DFT results

Compound & Case & Functional & Result \\
\hline
transition-state structure for vapor-phase formation of SiCl₂(CH₂CH₂CH₃)(NHSiH₂NHSiH₂Cl) from SiCl₃(CH₂CH₂CH₃) and cyclo-(NHSiH₂NHSiH₂) & singlet path; second reactant: a molecular model of a silazane ring of two Si; surface modeled: silicon nitride & ωB97X-D3(BJ) & Si-Cl distance (breaking bond) 2.43 Å; Si-Cl Mayer bond order (breaking bond) 0.60; Si-N distance (breaking bond) 1.86 Å; Si-N Mayer bond order (breaking bond) 0.78; Si-N distance (forming bond) 1.82 Å; Si-N Mayer bond order (forming bond) 0.89 \\
first transition state in the aqueous cleavage of the Si-Cl bond of Si(OSiH3)3-Cl (a cluster model of SiO2 with leftover Cl) by acid hydrolysis with H3O⁺ & 3 further explicit waters, etchant at 1 mol/L, associative path; at this point: Si-O forms & B3LYP-D4/C-PCM & Si-Cl distance (bond to the leaving group) 2.169 Å; magnitude of the imaginary frequency 127 cm-1; Si-O distance (forming bond) 2.280 Å; angle between the forming bond and the bond to the leaving group 178 degrees \\
gas-phase reaction Si(CH3)3(NHSi(CH3)3) + SiCl(OSiH3)3 → SiCl(CH3)3 + Si(CH3)3(NHSi(OSiH3)3) & second reactant: a molecular model of a chloride; surface modeled: silica & ωB97X-D3(BJ) & Si-Cl distance (new bond in the first product) 2.08 Å; Si-Cl Mayer bond order (new bond in the first product) 1.09; Hirshfeld charge on the Si in the first product 0.39 e; Si-N distance (new bond in the second product) 1.69 Å; Si-N Mayer bond order (new bond in the second product) 1.25; Hirshfeld charge on the Si at the reaction site in the second product 0.58 e \\
gas-phase reaction SiCl3(CH2CH2CH3) + Si(NH2)(OSiH3)3 → Si(OSiH3)3(NHSiCl2(CH2CH2CH3)) + HCl & second reactant: a molecular model of an amino group on oxide; surface modeled: silicon oxynitride & ωB97X-D3(BJ) & Si-Cl distance (reacting bond in the first reactant) 2.04 Å; Si-Cl Mayer bond order (reacting bond in the first reactant) 1.20; Hirshfeld charge on the Si in the first reactant 0.36 e; H-N distance (reacting bond in the second reactant) 1.01 Å; H-N Mayer bond order (reacting bond in the second reactant) 0.93 \\